ferroelectric Pca2_1 Hf$_{0.5}$Zr$_{0.5}$O$_2$(001) film sandwiched between O-terminated RuO$_2$(100) electrodes under short-circuit conditions, 8 cation planes thick, ordered alloy, rutile RuO2 strained to fit the film, abrupt single-domain model, polarization counted from cubic fluorite, with 1/2 H added for each outermost cation at its top interface / LDA on r2SCAN+rVV10 geometries (remark: not checked against measurements; an electrode reconstructed; an energy is sensitive to spin) / energy difference between the polarities (polarized up minus down) 0.36 J/m²
MFM capacitor at V = 0 (film: Pca21 Hf$_{0.5}$Zr$_{0.5}$O$_2$ (111), both electrodes: Ru (0001)), 6 cation planes thick, ordered alloy, hcp Ru strained to fit the film, abrupt single-domain model, polarization counted from cubic fluorite, with Mo in place of all the outermost cations and 1 O added for each outermost cation at its top interface / RPBE on r2SCAN+rVV10 geometries (remark: not checked against measurements) / energy difference between the polarities (polarized up minus down) -0.22 J/m²
shorted PbTiO$_3$-based FeCAP (P4mm phase, (001) orientation) with Pt(001) electrodes, 17 cation planes thick, ending in PbO, fcc Pt strained to fit the film, abrupt single-domain model, with Ba in place of all the outermost cations at its top interface / LDA on r2SCAN+rVV10 geometries (remark: not checked against measurements) / energy difference between the polarities (polarized up minus down) -0.19 J/m²
a shorted capacitor of wurtzite Al0.67Sc0.33N (0001) on Ti-ended TiN(111) and under W(110), 8 cation planes thick, ordered alloy with zigzag chains of the rarer cation, rock-salt TiN and bcc W strained to fit the film, abrupt single-domain model / PBEsol with a finer k-mesh on r2SCAN+rVV10 geometries (remark: not checked against measurements; the bottom electrode is strained by up to 5.6%) / energy difference between the polarities (polarized up minus down) -1.03 J/m²
a shorted capacitor of polar (Pca21) Hf0.5Zr0.5O2 (001) between Ti-ended TiN(111) electrodes, 8 cation planes thick, ordered alloy, rock-salt TiN strained to fit the film, single domain, polarization counted from cubic fluorite, with Al in place of all the outermost cations and 1/2 O removed for each outermost cation at its top interface / PBEsol with a finer k-mesh on r2SCAN+rVV10 geometries (remark: not checked against measurements; an interface reacted) / energy difference between the polarities (polarized up minus down) -0.47 J/m²
ferroelectric Pca2_1 ZrO$_2$(001) film sandwiched between Ti-terminated TiN(111) electrodes under short-circuit conditions, 8 cation planes thick, rock-salt TiN strained to fit the film, abrupt single-domain model, polarization counted from cubic fluorite, with 1 O removed for each outermost cation at its top interface / r2SCAN+rVV10 (remark: not checked against measurements) / energy difference between the polarities (polarized up minus down) -0.16 J/m² / voltage on the top electrode that makes both polarities equally stable (to first order) 0.19 V
slab of Pca2_1 Hf$_{0.5}$Zr$_{0.5}$O$_2$(111) in contact on both sides with the (111) surface of short-circuited platinum electrodes, 6 cation planes thick, ordered alloy, fcc Pt strained to fit the film, abrupt single-domain model, polarization counted from cubic fluorite, with 1/2 O added and 1/2 H added for each outermost cation at its top interface / PBEsol with a finer k-mesh on r2SCAN+rVV10 geometries (remark: not checked against measurements; an electrode reconstructed) / energy difference between the polarities (polarized up minus down) -0.14 J/m²
shorted PbZr$_{0.5}$Ti$_{0.5}$O$_3$-based FeCAP (P4mm phase, (001) orientation) with Ir(001) electrodes, 16 cation planes thick, ending in (Zr,Ti)O2 below and PbO above, ordered alloy, fcc Ir strained to fit the film, abrupt single-domain model / r2SCAN+rVV10 (remark: not checked against measurements) / energy difference between the polarities (polarized up minus down) -0.92 J/m² / voltage on the top electrode that makes both polarities equally stable (to first order) 0.58 V